Simulation summary

amorphous SiO2 with 4.1 OH per nm², bis(ethylcyclopentadienyl)ruthenium adsorbed on a full inhibitor layer of butanoic acid (bound by nPrCOOH + OH* → C4H7O2* + H2O; 3.4 per nm²), less one molecule per cell,, 1.45 nm² cell | optB88-vdW//r²SCAN+rVV10 (remark: not checked against measurements; one patch of a glass that a learned potential made; the slab has a lower form) | molecular adsorption energy (negative if bound) -1.06 eV